First-principles data

## amorphous InGaZnO$_{4}$ cooled from the melt at 270 K/ps, O atom (bonded to 1 In, 1 Ga and 1 Zn; 3.08 Å from the defect) at an O vacancy holding one H (charge +1; as H on metal; the missing O was bonded to 2 In and 1 Ga; nearest metals Ga at 1.9 Å, In at 2.3 Å, In at 2.6 Å, Zn at 2.8 Å and In at 3.1 Å)
r2SCAN meta-GGA results
remark: not checked against measurements; a learned potential made the glass; without the cell's charged background, about 0.2 eV higher per unit of positive charge; with the core hole its sign may differ
O 1s binding energy shift in the initial-state approximation, relative to the O mean in the pristine film: 0.09 eV
initial-state O 1s core-level binding energy shift relative to the same atom in the defect-free structure: 0.27 eV

## LaF$_{3}$(0001) facet, reaction La(NH3)* + NH3(g) → La(NH3)2* at a top La atom (originally bonded to 9 F), 1.33 nm² cell
RPBE//r2SCAN+rVV10 results
remark: not checked against measurements; a state may be metastable
reaction energy for uptake of the ligand: 0.48 eV

## HF on hydroxyl-covered α-Al$_{2}$O$_{3}$ (0001) with μ1-OH and bridging OH densities of 5.1 and 5.1 nm⁻², respectively, coverage 0.73 per nm², intact
r2SCAN+rVV10 results
remark: at best metastable, as a reacted form is lower in r2SCAN+rVV10
shortest hydrogen bond donated by the adsorbate's F-H group, H···O distance: 1.41 Å
largest Δr(F–H) upon adsorption: 0.088 Å

## an extra Ag atom in amorphous SiO2, charge 0, mean over cells' lowest sites
r2SCAN+rVV10 on r2SCAN geometries results
remark: not checked against measurements; a learned potential made the glass
solution energy referenced to bulk Ag: 2.64 eV
incorporation energy relative to an isolated Ag atom: -0.53 eV

## the Rh adatom on Rh-terminated Pnma Rh2Si(100), ideal cut, lowest-energy termination
PBEsol + transition-state theory with r2SCAN vibrations results
remark: the same calculation in r2SCAN missed its lab check on pure metals' adatoms
log10 of the defect diffusion coefficient along [010] in cm²/s at 300 °C: -12.6
log10 of the surface diffusion coefficient for mass transport times layer thickness, δD_s in cm³/s, at 100 °C along [010] for the stoichiometric crystal: -33.5
log10 of the surface diffusion coefficient for mass transport times layer thickness, δD_s in cm³/s, at 300 °C along [010] for the stoichiometric crystal: -25.2
log10 of the surface diffusion coefficient for mass transport times layer thickness, δD_s in cm³/s, at 400 °C along [010] for the stoichiometric crystal: -22.9

## o-HfO$_{2}$ (Pca2₁, polar) with 1.56% of O sites vacant and uncompensated, (111) film at -2% biaxial strain, Hf32O63 cell
DFT (PBEsol) results
remark: not checked against measurements
a: 5.178 Å
unit-cell edge b: 4.980 Å
c lattice parameter: 5.002 Å

## elementary step SiHCH2CHCH2* → SiCH2CHCH2* + H* on the Si-terminated (011) surface of PtSi (axes b < a < c)
r2SCAN+rVV10//rev-vdW-DF2 results
remark: not checked against measurements
reaction energy E$_{rxn}$, non-interacting separate adsorbates: -0.31 eV

## reaction 3 Ir(CH2CHCH2)(CO)3(g) + 5/3 Si3H8(g) → Ir3Si5(s) + 3 CH3CHCH2(g) + 9 CO(g) + 31/6 H2(g)
ωB97M-V with measured sublimation enthalpies and rev-vdW-DF2's formation energy of the solid results
remark: this method missed its lab check
ΔH$_{rxn}$(298 K): -4.59 eV

## amorphous In-Ga-Zn oxide (In:Ga:Zn = 5:1:3), O atom (neighbours Ga at 1.83 Å (which has 4 O), Zn at 1.96 Å (4 O), Zn at 2.05 Å (4 O), In at 2.48 Å (6 O); 2.5 Å from the defect) at interstitial H (charge -1; as H on metal; nearest metals In at 1.8 Å, Zn at 1.9 Å, In at 2.3 Å, Ga at 2.5 Å and Zn at 3.4 Å)
LAK ΔSCF on r2SCAN geometries results
remark: not checked against measurements; a learned potential made the glass; usually not the lowest form at this charge; without the cell's charged background, about 0.2 eV higher per unit of positive charge
O 1s core-level shift (CLS) from the mean O binding energy in the pristine film: -0.14 eV

## a-InGaZnO (In:Ga:Zn = 1:4:1), Ga atom (neighbours O at 1.87, 1.88, 1.97 and 2.00 Å; nearest metal Ga at 2.94 Å; 4.05 Å from the defect) with the most spin in its sphere at an O vacancy holding one H (charge 0; as H on metal; the missing O was bonded to 1 In, 2 Ga and 1 Zn; nearest metals Ga at 1.8 Å, Zn at 2.1 Å, In at 2.3 Å, Ga at 2.5 Å and Ga at 3.5 Å)
HSE06 on r2SCAN geometries results
remark: a learned potential made the glass; it may ionize in a larger cell; this form is never the stable one in HSE06
spin-up minus spin-down s-electron count in the atomic PAW sphere: 0.130 electrons
atomic p spin population (PAW sphere): 0.090 electrons
on-site d spin population (PAW sphere): 0.008 electrons

## vacuum-separated Hf$_{0.5}$Zr$_{0.5}$O$_{2}$ (101) slab containing 5 cation planes and constructed from the tetragonal structure (space group P42/nmc), indexed on a 3.6 × 3.6 × 5.2 Å cell, Hf and Zr in alternate planes, with 1 H2O taken up on each face per 45 Å² cell
one-shot HSE06 on r2SCAN+rVV10 orbitals and geometries results
remark: not checked against measurements
E$_{rel}$ w.r.t. monoclinic P21/c bulk and H$_{2}$O(g) at 0 K: 296.5 meV per cation
parent-crystal ΔE vs. bulk monoclinic (P21/c): 125.9 meV per cation

## freestanding 2H-phase WSe$_{2}$ monolayer with one Se atom replaced by Cl under 2% in-plane biaxial tension
dielectric-dependent range-separated hybrid r2SCAN results
most stable charge state for E$_{F}$ at midgap: 1 e
maximum stable charge state: 1 e
most negative stable charge state: 0.00 e